DFT (PBEsol) gives LaTaSi3 (space group No. 194) a N(E) within ~0.2 eV of E_F of 0.436 states/eV per atom, a polycrystalline shear modulus in the Voigt-Reuss-Hill approximation of 85.94 GPa, an E_VRH of 211.0 GPa, a c11 of 252.2 GPa, a c12 of 82.63 GPa and a c13 of 65.92 GPa.
DFT (r2SCAN) predicts that KRbLi2ZrTe4 (space group P2) has a m_e* of 1.09 m0.
DFT (PBEsol) gives ScCuSSe (space group P3m1) (remark: without LO-TO splitting) a top zone-centre optical mode of 352 1/cm.
DFT (r2SCAN) predicts that Ba3In2O6 (space group I4/mmm) (+2% biaxial strain in the (110) plane, other dimensions held) (remark: without LO-TO splitting) has a top zone-centre optical mode of 538 1/cm.
CHGNet 0.3.0 (machine-learned potential) gives Sc2Co3Ga (space group No. 166) (under 10 GPa) a cell volume per atom of 13.3 Å³ per atom.
PBEsol+D3(BJ) predicts that PbCl4 (space group I-42m) (at 4.5 GPa) has a softest optical mode frequency at q = 0 (negative if unstable) of 40.31 1/cm.
hybrid DFT (HSE06) gives MgTiCu4In2 (space group P4/mmm) (remark: without LO-TO splitting) a top zone-centre optical mode of 246 1/cm.
hybrid DFT (HSE06) predicts that NbCo5 (space group No. 189) (remark: doubtful: the cell isn't fully relaxed) has a N(E) within ~0.2 eV of E_F of 0.488 states/eV per atom, a spin polarisation near the Fermi level of -30.98 % and a maximum atom-resolved spin moment of 1.980 μB.